stannite CuZn2GaS4, S monovacancy (V_S), in the growth limit that most favours this defect
functional: r2SCAN with HSE06 band edges
defect formation energy ΔH_D,q (q = +2, E_F = E_V): 0.71 eV
defect formation energy ΔH_D,q (q = +1, E_F = E_V): 1.59 eV
defect formation energy ΔH_D,q (q = 0, E_F = E_V): 2.21 eV
defect formation energy ΔH_D,q (q = -1, E_F = E_V): 4.26 eV
defect formation energy ΔH_D,q (q = -2, E_F = E_V): 6.74 eV